Computed values

Formula & Space group & Functional & Result \\
\hline
BaRhSn2 & Cmcm & r2SCAN & number of electrons in occupied 5p states per Ba atom 6.0; occupied Ba 5p band center relative to the Fermi level -13.89 eV; number of electrons in occupied 4d states per Rh atom 8.6; occupied Rh 4d band center relative to the Fermi level -2.20 eV; number of electrons in occupied 5s states per Sn atom 1.5; occupied Sn 5s band center relative to the Fermi level -7.31 eV \\
C$_{6}$H$_{5}$Cl$_{2}$N & P2$_{1}$/c & r²SCAN+rVV10 & number of electrons in occupied 2p states per C atom 2.7; C 2p-band center vs. VBM (occupied states) -5.14 eV; number of electrons in occupied 1s states per H atom 0.6; H 1s-band center vs. VBM (occupied states) -6.58 eV; number of electrons in occupied 2p states per N atom 4.1; N 2p-band center vs. VBM (occupied states) -5.49 eV \\
ScGaGe & Cmcm & r2SCAN & number of electrons in occupied 3d states per Sc atom 2.0; occupied Sc 3d band center relative to the Fermi level -1.97 eV; number of electrons in occupied 4s states per Ga atom 1.2; occupied Ga 4s band center relative to the Fermi level -5.90 eV; number of electrons in occupied 4p states per Ga atom 2.0; occupied Ga 4p band center relative to the Fermi level -3.27 eV \\
Sc$_{2}$Ir$_{5}$AlSi$_{2}$ & P4/mbm & r2SCAN & number of electrons in occupied 3d states per Sc atom 1.8; occupied Sc 3d band center relative to the Fermi level -2.97 eV; number of electrons in occupied 5d states per Ir atom 8.1; occupied Ir 5d band center relative to the Fermi level -3.43 eV; number of electrons in occupied 3p states per Al atom 2.3; occupied Al 3p band center relative to the Fermi level -4.05 eV \\
Ni6AsTe2 & I4mm & r2SCAN & number of electrons in occupied 5s states per Te atom 1.8; occupied Te 5s band center relative to the Fermi level -12.61 eV; number of electrons in occupied 5p states per Te atom 4.3; occupied Te 5p band center relative to the Fermi level -4.66 eV \\
La$_{2}$Pd$_{3}$ZnSi$_{4}$ & P$\bar{4}$m2 & r2SCAN & number of electrons in occupied 5d states per La atom 2.3; occupied La 5d band center relative to the Fermi level -2.66 eV; number of electrons in occupied 4f states per La atom 0.2; occupied La 4f band center relative to the Fermi level -1.95 eV; number of electrons in occupied 4d states per Pd atom 9.2; occupied Pd 4d band center relative to the Fermi level -4.06 eV \\
YZrTi & Pmmn & r2SCAN & number of electrons in occupied 4d states per Y atom 2.2; occupied Y 4d band center relative to the Fermi level -1.26 eV; number of electrons in occupied 4d states per Zr atom 3.2; occupied Zr 4d band center relative to the Fermi level -1.27 eV; number of electrons in occupied 3d states per Ti atom 2.8; occupied Ti 3d band center relative to the Fermi level -1.19 eV \\
V$_{5}$Ru$_{6}$Zn & Immm & r2SCAN & number of electrons in occupied 3d states per V atom 3.8; occupied V 3d band center relative to the Fermi level -2.85 eV; number of electrons in occupied 4d states per Ru atom 7.4; occupied Ru 4d band center relative to the Fermi level -3.41 eV; number of electrons in occupied 3d states per Zn atom 9.9; occupied Zn 3d band center relative to the Fermi level -7.42 eV \\
CdFe2PaO6 & P1 & r²SCAN+U & number of electrons in occupied 4d states per Cd atom 9.9; Cd 4d-band center vs. VBM (occupied states) -7.90 eV; number of electrons in occupied 3d states per Fe atom 5.9; Fe 3d-band center vs. VBM (occupied states) -5.00 eV; number of electrons in occupied 6d states per Pa atom 1.6; Pa 6d-band center vs. VBM (occupied states) -4.94 eV \\
ordered SnSb$_{0.8}$As$_{0.2}$ & I4/mmm & r²SCAN+rVV10 & number of electrons in occupied 5s states per Sn atom 1.6; occupied Sn 5s band center relative to the Fermi level -6.88 eV; number of electrons in occupied 5p states per Sn atom 2.3; number of electrons in occupied 5s states per Sb atom 1.6; occupied Sb 5s band center relative to the Fermi level -9.17 eV; number of electrons in occupied 5p states per Sb atom 3.3 \\
RhIr$_{8}$ & I4/mmm & r2SCAN & number of electrons in occupied 4d states per Rh atom 8.2; occupied Rh 4d band center relative to the Fermi level -3.39 eV; number of electrons in occupied 5d states per Ir atom 7.8; occupied Ir 5d band center relative to the Fermi level -3.99 eV \\
C4H6AgN3 & No. 33 & r²SCAN+rVV10 & number of electrons in occupied 4d states per Ag atom 9.8; Ag 4d-band center vs. VBM (occupied states) -2.45 eV; number of electrons in occupied 2p states per C atom 2.8; C 2p-band center vs. VBM (occupied states) -5.46 eV; number of electrons in occupied 2p states per N atom 3.6; N 2p-band center vs. VBM (occupied states) -4.74 eV \\
Cs$_{2}$EuAt$_{4}$ & I4/mmm & r²SCAN+rVV10 & number of electrons in occupied 6p states per At atom 5.5; At 6p-band center vs. VBM (occupied states) -3.22 eV \\
C$_{10}$H$_{12}$N$_{4}$O$_{5}$S & P1 & r²SCAN+rVV10 & number of electrons in occupied 2p states per N atom 3.6; N 2p-band center vs. VBM (occupied states) -5.45 eV; number of electrons in occupied 3p states per S atom 3.8; S 3p-band center vs. VBM (occupied states) -3.76 eV \\
MgMn2(PO4)2F2 & P1 & r²SCAN+U & number of electrons in occupied 3d states per Mn atom 4.8; Mn 3d-band center vs. VBM (occupied states) -3.82 eV; number of electrons in occupied 3p states per P atom 1.0; P 3p-band center vs. VBM (occupied states) -6.04 eV; number of electrons in occupied 2p states per O atom 5.1; O 2p-band center vs. VBM (occupied states) -3.81 eV \\
Y$_{4}$ScS$_{7}$ & Cm & r2SCAN & number of electrons in occupied 4d states per Y atom 1.8; number of electrons in occupied 3d states per Sc atom 1.7; number of electrons in occupied 3p states per S atom 4.8; occupied S 3p band center relative to the Fermi level -4.40 eV \\
Rh$_{4}$PtZn$_{2}$Ga & P4/mmm & r2SCAN & number of electrons in occupied 4d states per Rh atom 8.5; occupied Rh 4d band center relative to the Fermi level -2.54 eV; number of electrons in occupied 5d states per Pt atom 8.9; occupied Pt 5d band center relative to the Fermi level -3.44 eV; number of electrons in occupied 3d states per Zn atom 10; occupied Zn 3d band center relative to the Fermi level -7.17 eV \\
Cs$_{2}$AgLuF$_{6}$ & Fm$\bar{3}$m & r2SCAN & number of electrons in occupied 5p states per Cs atom 5.9; Cs 5p-band center vs. VBM (occupied states) -6.95 eV; number of electrons in occupied 4d states per Ag atom 10; Ag 4d-band center vs. VBM (occupied states) -0.69 eV; number of electrons in occupied 5d states per Lu atom 1.1; Lu 5d-band center vs. VBM (occupied states) -4.24 eV \\
TiCoOsAl & F$\bar{4}$3m & r2SCAN & number of electrons in occupied 3d states per Ti atom 2.8; Ti 3d-band center vs. VBM (occupied states) -2.71 eV; number of electrons in occupied 3d states per Co atom 7.9; Co 3d-band center vs. VBM (occupied states) -2.00 eV; number of electrons in occupied 5d states per Os atom 7.3; Os 5d-band center vs. VBM (occupied states) -2.93 eV \\
Ag$_{3}$Zn$_{4}$Ga$_{2}$ & P3m1 & r2SCAN & number of electrons in occupied 4d states per Ag atom 9.8; occupied Ag 4d band center relative to the Fermi level -5.34 eV; number of electrons in occupied 3d states per Zn atom 10; occupied Zn 3d band center relative to the Fermi level -7.70 eV; number of electrons in occupied 4s states per Ga atom 1.3; occupied Ga 4s band center relative to the Fermi level -5.95 eV \\
Nb$_{2}$Ru$_{5}$GaB$_{2}$ & P4/mbm & r2SCAN & number of electrons in occupied 4p states per Ga atom 2.2; occupied Ga 4p band center relative to the Fermi level -3.51 eV; number of electrons in occupied 2p states per B atom 2.4; occupied B 2p band center relative to the Fermi level -4.42 eV \\
La$_{3}$AgIn$_{2}$ & P4/mmm & r2SCAN & number of electrons in occupied 5s states per In atom 1.2; occupied In 5s band center relative to the Fermi level -5.27 eV; number of electrons in occupied 5p states per In atom 2.0; occupied In 5p band center relative to the Fermi level -1.38 eV \\
VMnRuIr & F$\bar{4}$3m & r2SCAN & number of electrons in occupied 3d states per V atom 3.8; occupied V 3d band center relative to the Fermi level -2.89 eV; number of electrons in occupied 3d states per Mn atom 5.5; occupied Mn 3d band center relative to the Fermi level -3.06 eV; number of electrons in occupied 4d states per Ru atom 7.4; occupied Ru 4d band center relative to the Fermi level -3.08 eV \\
NiAuS2 & R-3m & r2SCAN & number of electrons in occupied 3d states per Ni atom 8.5; occupied Ni 3d band center relative to the Fermi level -2.83 eV; number of electrons in occupied 5d states per Au atom 9.5; occupied Au 5d band center relative to the Fermi level -3.57 eV; number of electrons in occupied 3p states per S atom 4.6; occupied S 3p band center relative to the Fermi level -4.10 eV \\